BaAu2SnSe4 (I222)
functional: r2SCAN+rVV10 shifted to the HSE06 gap
refractive index at 589 nm for light polarized along a: 3.37
refractive index n along [010] at λ = 589 nm: 3.41
refractive index along the c axis at 589 nm: 2.95

ZnNa2PH (#11)
functional: r²SCAN
formation enthalpy: -0.43 eV/atom

Cr2MnTlO8 (#12)
functional: r2SCAN+U
Vzz at the Tl nucleus: -11.1 ×10²¹ V/m²
asymmetry parameter η of the Tl EFG tensor: 0.07
Vzz at the Mn nucleus: -3.47 ×10²¹ V/m²
asymmetry parameter η of the Mn EFG tensor: 0.03
magnitude of e²qQ/h at the Mn site: 27.7 MHz
highest ν_NQR(Mn): 8.30 MHz

In5Co2La4 (#10)
functional: r²SCAN
cobalt site moment: 1.50 Bohr magnetons

Cu3Ag (P21/m)
functional: r²SCAN
perceptual lightness L*: 86
a*: 1
yellowness (b*): 8
chroma in the CIE L*a*b* colour space: 8

Ga4Pd3Ca2Si (#115)
functional: r²SCAN
avg. Bader charge (Ca): 1.42 e
avg. Bader charge (Pd): -1.00 e
avg. Bader charge (Ga): 0.13 e
avg. Bader charge (Si): -0.36 e

ZnTi5N6 (C2/m)
functional: r²SCAN
ρλ along the worst axis: 17.2 ×10⁻¹⁶ Ω m²

BiRbGeS4 (#14)
functional: r2SCAN+rVV10
avg. Bader charge (Rb): 0.84 e
avg. Bader charge (Bi): 1.42 e
avg. Bader charge (Ge): 1.41 e
avg. Bader charge (S): -0.92 e

Hg2KCs3F8 (#164)
functional: r²SCAN
volume: 22.6 Å3/atom

Co6UGe6 (#191)
functional: r²SCAN
volume: 13.4 Å3/atom

HgFeCl2 (C2/m)
functional: r2SCAN+U+rVV10 shifted to the HSE06 gap
n(589 nm) nearly ⊥ ab: 2.12
refractive index at 589 nm for light polarized at 3° to a: 2.71
refractive index n along [010] at λ = 589 nm: 2.83

Zn5Cu5Y2 (#47)
functional: r²SCAN
bare intraband plasma frequency ħω_p: 5.56 eV
lowest principal unscreened plasma frequency: 5.11 eV
lowest volume plasmon energy Ep: 12.71 eV
plasmonic FOM (−Re ε/Im ε) at 633 nm: 1.6
solar-weighted absorptance of an optically thick sample: 29 %
VLT (10 nm film): 49 %

CrAl2La3O9 (#164)
functional: r2SCAN+U shifted to the HSE06 gap
refractive index in the long-wavelength limit: 2.10
clamped-ion dielectric permittivity ε(∞): 4.40
index of refraction n for 589 nm light: 2.14
Δn (long-wavelength limit): 0.001
birefringence at a wavelength of 589 nm: 0.002
Abbe coefficient: 38

MnPbTeO6 (#149)
functional: r2SCAN+U
magnitude of ms(Mn) with SOC: 2.63 Bohr magnetons

NdPrCl3 (#12)
functional: r2SCAN+rVV10 shifted to the HSE06 gap
remark: 4f levels left out
calculated blueshift of the absorption onset from the bandgap: 0.07 eV
energy at which direct absorption first reaches 10 per micrometre: 1.39 eV
linear absorption coefficient (direct transitions, 589 nm): 22 per μm
theoretical maximum power conversion efficiency of a 0.5 μm thick solar cell from direct absorption: 29.7 %

CsCd4Sb3 (P4/mmm)
functional: r2SCAN+rVV10
average Bader volume per Cs atom: 40.0 Å3
average Bader volume per Cd atom: 23.9 Å3
average Bader volume per Sb atom: 39.4 Å3